PBEsol predicts that the (001) facet of orthorhombic AuCa6Pt5 (Immm, No. 71) (14.7 Å film) has a surface energy σ of 0.87 J/m2.
PBEsol gives the (110) surface of V2In (I4/mmm) (11.2 Å film) a surface energy σ of 2.03 J/m2.
LDA gives a neutral Ca vacancy in Ca2AsI (R-3m) (28-atom cell, from the pure elements) (remark: doubtful: it includes the strain energy of another functional's geometry) a formation energy E_f of 4.85 eV.
r2SCAN gives a neutral Zr vacancy in HfZrNi4 (F-43m) (24-atom cell) a mean outward NN displacement Δr around the defect of -0.074 angstrom and a greatest distance moved by any host atom of 0.534 angstrom.
HSE06 predicts that a neutral S vacancy in Cd5S4Se (I-4) (30-atom cell) has a computed widest band gap in the vicinity of the Fermi level of 2.292 eV and a computed electronic gap between occupied and empty levels of 2.292 eV.
B3LYP predicts that a neutral Rb vacancy (4-fold site) in Rb4SeTe (R-3m) (24-atom cell) has a computed electronic gap between occupied and empty levels of 0.000 eV, a total magnetization of the cell of 1 μB and a maximum atom-resolved spin moment of 0.199 μB.
r2SCAN gives a neutral Si vacancy defect (VSi) (next to 3 C and 1 Ge) in trigonal ordered Ge2.5Si2.5C (P3m1, No. 156) (36-atom cell, from the pure elements) (remark: doubtful) a formation energy E_f of 0.78 eV.
PBEsol predicts that the (100) facet of tetragonal ordered HgS0.4Te0.6 (I-4m2, No. 119) (4.4 Å film) (remark: doubtful: the cells may differ in a second way, such as a distortion that only some of them made, so their differences needn't come from the stated change) has a computed energy gap of 0.86 eV.
r2SCAN gives Ag on the Pt site (AgPt) in L12 InPt3 (1 in 24) a density of states N(E) averaged over approximately EF ± 0.4 eV of 0.640 states/eV per atom.
TASK gives the (110) facet of tetragonal AsBSi2 (I-42d, No. 122) (3.6 Å film) a computed energy gap of 0.63 eV.
HSE06 gives orthorhombic Ca2Hf3Ir4Zr (C222, No. 21) (remark: doubtful: it includes the strain energy of another functional's geometry) an enthalpy of mixing ΔH_mix from the I4/mmm end members CaHf2Ir2 and CaZr2Ir2 of 0.554 meV per atom.
r2SCAN gives the (100) facet of tetragonal CaCoGe2Pd (I-4m2, No. 119) (8.1 Å film) a net spin moment of 0.18 μ_B/atom.
SCAN predicts that rhombohedral F6ReZn (R-3, No. 148) has a computed widest band gap in the vicinity of the Fermi level of 2.678 eV and a computed electronic gap between occupied and empty levels of 2.340 eV.
LDA predicts that Sn on the Sc site (SnSc) in cubic strontium scandate (Fd-3m, No. 227) (1 in 8) (remark: doubtful: it includes the strain energy of another functional's geometry) has a substitution energy of 6.10 eV.
r2SCAN+D3(BJ) gives orthorhombic Au4Br3F (Cmm2, No. 35) a lattice constant a of 5.839 angstrom, a cell length b of 6.021 angstrom and a c of 11.14 angstrom.
SOGGA gives the (100) surface of SrCuSeF (P4/nmm) (4.0 Å film) an electron affinity χ of 2.90 eV.
HSE06 predicts that a neutral Au vacancy in TiAu2Sn (P4/mmm) (32-atom cell, from the pure elements) (remark: doubtful: it includes the strain energy of another functional's geometry) has a formation energy E_f of 0.86 eV.
PBEsol gives the (100) facet of tetragonal FeMoNiPt (I-4m2, No. 119) (3.6 Å film) a surface energy σ of 2.74 J/m2.
WC gives monoclinic Ga2SrYZn2 (C2/m, No. 12) a density of states N(E) averaged over approximately EF ± 0.4 eV of 0.390 states/eV per atom.
r2SCAN+rVV10 predicts that Cr substituting for Hg in cinnabar (HgS) (P3221) (1 in 12) has a total magnetization of the cell of 4 μB and a maximum atom-resolved spin moment of 3.497 μB.
HSE06 predicts that trigonal AgBi2Pt (P-3m1, No. 164) has a density of states N(E) averaged over approximately EF ± 0.4 eV of 0.311 states/eV per atom.
HSE06 gives Cr on the Cu site (CrCu) in chalcopyrite copper gallium selenide (1 in 8) (remark: doubtful) a computed widest band gap in the vicinity of the Fermi level of 0.668 eV. In the lab, undoped CuGaSe2 (chalcopyrite, I-42d) shows a band gap of 1.7 eV.
TM gives a (111) film of Ir3Rh (about 9 Å thick, with Zr for the outermost Rh) a computed energy gap of 0.00 eV.
r2SCAN gives the (100) facet of tetragonal Al5Pd2Zr (I4/mmm, No. 139) (10.2 Å film) a WF of 4.52 eV.
PBEsol gives the (11-20) facet of hexagonal lead(II) sulfide (P6_3/mmc, No. 194) (4.1 Å film) a computed energy gap of 1.43 eV. In experiments on bulk PbS (Fm-3m), the band gap is 0.41 eV (bulk).
PBEsol gives a thin film exposing the (11-20) face of platinum monoboride (about 9 Å thick, with Ag for the outermost Pt) a density of states N(E) averaged over approximately EF ± 0.2 eV of 0.188 states/eV per atom.
r2SCAN gives a neutral As-on-Al antisite (site 2 of 3) in Ga2Al3P4As (Imm2) (30-atom cell, from the pure elements) a formation energy E_f of 2.95 eV.
r2SCAN gives monoclinic stannous oxalate (C2/c, No. 15) a computed widest band gap in the vicinity of the Fermi level of 2.837 eV and a computed electronic gap between occupied and empty levels of 2.837 eV.
PBEsol predicts that the (100) facet of tetragonal Co2Si2Y (I4/mmm, No. 139) (5.7 Å film) has a density of states N(E) averaged over approximately EF ± 0.2 eV of 0.897 states/eV per atom.
r2SCAN+rVV10 gives Pb4At7I (Cm) an E_f of -0.86 eV atom⁻¹.
HSE06 gives a neutral Mg antisite on the Cu site (MgCu) in hexagonal Ba4CuMg2Rh (P-6m2, No. 187) (32-atom cell) a density of states N(E) averaged over approximately EF ± 0.4 eV of 0.806 states/eV per atom.
r2SCAN predicts that Pb substituting for In in Au2CuIn (I-4m2) (1 in 9) has a substitution energy of 0.98 eV.